Calculated properties

Measurements on bulk ZnAs2 (P21/c) find a band gap of 0.92 eV. HSE06 hybrid DFT gives the (001) surface of ZnAs2 (P21/c) (11.7 Å film) a calculated VBM–CBM gap of 0.7 eV.
MS-B86bl gives Mg4La3Sc (P4/mmm) (remark: doubtful: it includes the strain energy of another functional's geometry) a formation energy per atom of -0.1 eV atom⁻¹.
HSE06 hybrid DFT gives the Bi2Te2Se (001) surface (P21/m) (11.9 Å thin film) an average nearest-neighbour interatomic distance of 2.863 Å, a film thickness measured between the outermost atomic centers of 9.588 Å and a smallest interatomic separation of 2.822 Å.
HSE06 hybrid DFT predicts that a neutral Rb vacancy (10-fold site) in Rb2P3 (Fmmm) (30-atom cell) (remark: doubtful: the moment doesn't fit the electron count, so bands are partly filled on this k-mesh) has a calculated largest energy gap near the Fermi level of 0.998 eV, a calculated E_LUMO − E_HOMO of 0.000 eV, a net spin magnetisation per cell of 0.764 Bohr magnetons and a largest atomic spin magnetic moment of 0.087 Bohr magnetons.
r2SCAN meta-GGA predicts that Hf3ZrV4C6N2 (Pm) has an average bond length from Hf to its 6 closest atoms of 2.245 Å and an average bond length from Zr to its 6 closest atoms of 2.267 Å.
r2SCAN meta-GGA predicts that the ordered Zr0.5Ti0.5N (010) surface (C2/m) (7.8 Å thin film) has a γ_surf of 2.8 J/m^2.
HSE06 hybrid DFT gives the Sc6Te3SeS2 (010) surface (C2/m) (17.4 Å thin film) a work function φ of 3.1 eV.
MACE-MPA-0 (machine-learned potential) predicts that Mn3Cr5Fe3Si5 (R3m) has a Hill shear modulus of 85.39 GPa, a Young's modulus (Voigt–Reuss–Hill average) of 219.4 GPa, a highest zone-center phonon frequency of the computed cell of 397.8 cm-1, an E_mix (ref. Mn3Fe8Si5 and Mn3Cr8Si5, both Pm-3m) of -22.91 meV per atom, a Hill-averaged Poisson ratio of 0.285 and a polycrystalline longitudinal sound velocity of 6.476 km/s.
r2SCAN meta-GGA gives the (010) surface of Mg2PtPd3 (Cmmm) (18.2 Å film) an average nearest-neighbour interatomic distance of 2.720 Å, a film thickness measured between the outermost atomic centers of 16.21 Å and a smallest interatomic separation of 2.680 Å.
MACE-MPA-0 (machine-learned potential) predicts that La2Co2PbGe3Si2 (C2) has a Hill shear modulus of 42.26 GPa, a Young's modulus (Voigt–Reuss–Hill average) of 109.4 GPa, a highest zone-center phonon frequency of the computed cell of 324.5 cm-1, an E_mix (ref. LaCoGe2Si and LaCoPb2Si, both I4mm) of 45.98 meV per atom, a Hill-averaged Poisson ratio of 0.294 and a polycrystalline longitudinal sound velocity of 4.404 km/s.
r2SCAN meta-GGA predicts that Cu4CoSnSiS7 (P1) (remark: not the ground state) has a polycrystalline longitudinal sound velocity of 5.418 km/s, a polycrystalline transverse sound velocity of 2.821 km/s and a Debye temperature from elastic constants of 355.2 K.
PBEsol+DMFT predicts that the Co8Ga (001) surface (I4/mmm) (3.5 Å thin film) has a largest long-lived d-shell local moment in the paramagnetic state of 1.184 Bohr magnetons, a max. instantaneous d moment of 1.724 Bohr magnetons and an effective mass enhancement of 3.868.
r²SCAN+D3(BJ)-ATM predicts that the Ti3InAl2 (110) surface (P4/mmm) (8.1 Å thin film) has an average DOS within approximately ±0.2 eV of the Fermi level of 1.058 states/eV per atom.
r2SCAN meta-GGA predicts that the La3NTeSe (010) surface (P21/m) (4.2 Å thin film) has an average nearest-neighbour interatomic distance of 2.614 Å, a film thickness measured between the outermost atomic centers of 3.694 Å and a smallest interatomic separation of 2.153 Å.
MACE-MPA-0 (machine-learned potential) gives a neutral Y vacancy in Mg3Y3CuZnAl (P-6) (27-atom cell, from the pure elements) (remark: doubtful: it relaxed to a cell whose proportions differ from the given one's by over 8%) an energy of formation of 2.7 eV.
DFT-LDA gives As_Si in Au2Si (Fm-3m) (1 of 16 replaced) an average DOS within approximately ±0.4 eV of the Fermi level of 0.366 states/eV per atom.
r²SCAN+rVV10 gives the (110) surface of cubic BaF2 (Fm-3m) (10.9 Å film) a conduction band minimum below the vacuum level of 0.4 eV.
r2SCAN meta-GGA gives Ti2V2GaS8 (Imm2) an a-axis lattice constant of 6.979 Å, a lattice parameter b of 7.025 Å, a unit-cell parameter c of 9.968 Å, a ρ of 3.559 g/cm³, an average nearest-neighbour interatomic distance of 2.320 Å and a smallest interatomic separation of 2.298 Å.
DFT (PBEsol) gives YRh2GaSi (P4/nmm) a lowest optical-branch frequency at the BZ center (negative for an imaginary mode) of 71.19 cm-1.
HISS predicts that O_i^{0} in SrRh2O6 (P-31m) (calculated in a cell of 27 atoms) has a net spin magnetisation per cell of 12 Bohr magnetons and a largest atomic spin magnetic moment of 0.973 Bohr magnetons.
HSE06 hybrid DFT gives a neutral O vacancy in YCu3O4 (Pm-3n) (32-atom cell) (remark: doubtful: the average over energy may be far from the value at the Fermi level itself, and can even change the other way) an average DOS within approximately ±0.4 eV of the Fermi level of 0.263 states/eV per atom.
PBEsol+DMFT gives CoNi2Al3 (P4/mmm) a largest long-lived d-shell local moment in the paramagnetic state of 0.249 Bohr magnetons and a max. instantaneous d moment of 1.318 Bohr magnetons.
HSE06 hybrid DFT gives Nb_W in VWCr2 (P4/mmm) (1 of 8 replaced) an average DOS within approximately ±0.4 eV of the Fermi level of 0.510 states/eV per atom.
HSE06 hybrid DFT gives the YScAsTe (11-20) surface (R3m) (4.0 Å thin film) a calculated VBM–CBM gap of 0.0 eV.